{"compound": "NaGeN (20-21) surface", "space_group": "P6₃mc, no. 186", "method": "r2SCAN", "remark": "may be polar", "surface formation energy [J m-2]": 0.97}
{"compound": "Cs2MgHgCdTe4", "space_group": "I222", "method": "HSE06", "calculated minimum direct band gap [eV]": 2.35, "calculated band gap with SOC [eV]": 2.12}
{"compound": "rubidium lead oxide (Rb₂PbO₃)", "space_group": "Cmc2₁, no. 36", "method": "HSE06+D3", "frequency of the highest optical mode at Γ calculated with the HSE06 hybrid functional, neglecting LO–TO splitting [1/cm]": 629, "relative contribution of the most intense peak to the total infrared intensity at the HSE06 level [%]": 30, "maximum IR mode intensity calculated with HSE06 [km/mol per formula unit]": 767, "HSE06 total integrated infrared absorption intensity per unit volume [km/mol per Å³]": 21.72, "frequency ω of the mode with the highest IR intensity at the HSE06 level [1/cm]": 395}
{"compound": "InSb2S4I", "space_group": "C2/m", "method": "HSE06", "calculated electronic band gap [eV]": 1.43}